Computed values

| Formula | Space group | Case | Functional | Remark | Result | measured |
|---|---|---|---|---|---|---|
| IrAsF6 | R-3 | - | PBEsol | - | hole effective mass (harmonic mean over directions) 2.820 m0; Voigt–Reuss–Hill shear modulus 22.03 GPa; E_Hill 53.26 GPa; C11 52.07 GPa; C12 2.92 GPa | - |
| ScGaN2 | P3m1 | at 1.5 GPa | GLLB-SC | - | hole effective mass (harmonic mean over directions) 2.377 m0 | - |
| Al4SiO8 | C2/m | - | PBEsol | - | hole effective mass (harmonic mean over directions) 5.492 m0 | - |
| YAuO2 | P6_3/mmc | -3% [11-20] uniaxial strain | AM05 | - | hole effective mass (harmonic mean over directions) 0.708 m0 | - |
| YScIn2N4 | R3m | +2% biaxial strain in the (0001) plane | PBEsol | - | hole effective mass (harmonic mean over directions) 0.642 m0; energy difference ΔE with respect to the unstrained lattice 11.99 meV per atom; mean in-plane stress σ∥ (positive = tensile) 7.458 GPa | - |
| YScCO | R-3m | - | r2SCAN | - | hole effective mass (harmonic mean over directions) 0.658 m0; Voigt–Reuss–Hill shear modulus 74.14 GPa; E_Hill 189.2 GPa; C11 246.5 GPa; C12 76.05 GPa | - |
| C20H14N2 | P-1 | at a pressure of 3 GPa | r²SCAN+D3(BJ)-ATM | - | hole effective mass (harmonic mean over directions) 2.490 m0 | - |
| Mg3HgS3Se | Amm2 | fixed Cd3HgS3Se cell | v2-sregTM | - | hole effective mass (harmonic mean over directions) 0.507 m0 | - |
| AuAl3In2Se8 | P-4 | - | HLE16 | - | hole effective mass (harmonic mean over directions) 1.309 m0; median optical transition energy 5.753 eV | - |
| antimonselite (Sb2Se3) | - | applied [001]–[010] shear of +3% | r²SCAN+D3(BJ) | - | hole effective mass (harmonic mean over directions) 0.555 m0; energy difference ΔE with respect to the unstrained lattice 1.942 meV per atom; shear stress σs 0.747 GPa | - |
| Mg2HfZrN4 | P2/m | +2% (001) biaxial strain | r2SCAN | - | hole effective mass (harmonic mean over directions) 0.489 m0; energy difference ΔE with respect to the unstrained lattice 12.73 meV per atom; mean in-plane stress σ∥ (positive = tensile) 8.669 GPa | - |
| Rb3K2CuAsP | R-3m | R-3m order with 100% unlike pairs | r2SCAN | doubtful | hole effective mass (harmonic mean over directions) 1.495 m0 | - |
| ScZn3AlO6 | R3m | - | r2SCAN | - | hole effective mass (harmonic mean over directions) 1.190 m0 | - |
| Hf2FePtSb2 | I-42d | -1.2% biaxial strain in the (001) plane | r²SCAN+rVV10 | - | hole effective mass (harmonic mean over directions) 1.213 m0; energy difference ΔE with respect to the unstrained lattice 5.318 meV per atom; mean in-plane stress σ∥ (positive = tensile) -3.667 GPa | - |
| Mg2Cd3S3Se2 | Imm2 | +1% uniaxial deformation along [001], cell otherwise fixed | r2SCAN | doubtful | hole effective mass (harmonic mean over directions) 0.539 m0 | - |
| Mg3ZnPb2S4Se2 | P1 | +0.75% (001) biaxial strain | r2SCAN | - | hole effective mass (harmonic mean over directions) 1.376 m0; energy difference ΔE with respect to the unstrained lattice 0.449 meV per atom; mean in-plane stress σ∥ (positive = tensile) 0.397 GPa | - |
| CH4N2Se | Pnma | - | mBJ | - | hole effective mass (harmonic mean over directions) 1.742 m0 | - |
| LaLuV2O8 | I-4m2 | -1.6% (100) biaxial strain | r2SCAN | doubtful | hole effective mass (harmonic mean over directions) 1.520 m0 | - |
| bronze-phase TiO2 | - | +0.5% [100] uniaxial strain | r2SCAN | doubtful | hole effective mass (harmonic mean over directions) 3.850 m0 | unstrained TiO2 (anatase, I41/amd): hole mass 0.8 m_e |
| C5H9NO6S | P-1 | - | HSE06+D3 | doubtful | hole effective mass (harmonic mean over directions) 8.178 m0 | - |
| C8O4Se2 | Pnnm | - | r²SCAN+D3(BJ) | - | hole effective mass (harmonic mean over directions) 1.046 m0 | - |
| C12H12Cl4N2Pt | P-1 | - | vdW-DF3-opt2 | doubtful | hole effective mass (harmonic mean over directions) 3.758 m0 | - |
| Ca2AlNbO6 | Fm-3m | - | vdW-DF2 | - | hole effective mass (harmonic mean over directions) 1.220 m0; Voigt–Reuss–Hill shear modulus 95.88 GPa; E_Hill 241.2 GPa; C11 288.2 GPa; C12 105.0 GPa | - |
| C8H18P2O4 | C2/m | - | r²SCAN+rVV10 | doubtful: the cell isn't fully relaxed | hole effective mass (harmonic mean over directions) 4.339 m0 | - |
| Pb2ZrTiO6 | Pmm2 | - | PBEsol | doubtful | hole effective mass (harmonic mean over directions) 0.516 m0 | - |
| SrMg2P2 | I4/mmm | fixed BaMg2P2 cell | PBEsol | - | hole effective mass (harmonic mean over directions) 0.489 m0 | - |
| Y2SiWO8 | I-4 | - | MGGAC | doubtful | hole effective mass (harmonic mean over directions) 4.184 m0 | - |
| Bi2GeO5 | Cmc2_1 | -2.4% [010] uniaxial strain | r2SCAN | - | hole effective mass (harmonic mean over directions) 1.520 m0; energy difference ΔE with respect to the unstrained lattice 2.975 meV per atom; uniaxial stress (+ tensile, − compressive) -2.495 GPa | - |
| cubic perovskite RbCaH3 | - | +0.8% (001) biaxial strain | PBEsol | doubtful | hole effective mass (harmonic mean over directions) 1.359 m0 | - |
| Hf2N2O | C2/m | -2% (001) biaxial strain | r2SCAN | - | hole effective mass (harmonic mean over directions) 0.925 m0; energy difference ΔE with respect to the unstrained lattice 13.86 meV per atom; mean in-plane stress σ∥ (positive = tensile) -9.466 GPa | - |
| Sn2AlTaO6 | R-3 | - | rev-vdW-DF2 | - | hole effective mass (harmonic mean over directions) 0.484 m0 | - |
| Cs2Rb2HgSb2 | R-3m | - | PBEsol | - | hole effective mass (harmonic mean over directions) 1.084 m0; Voigt–Reuss–Hill shear modulus 4.56 GPa; E_Hill 12.10 GPa; C11 18.50 GPa; C12 7.02 GPa | - |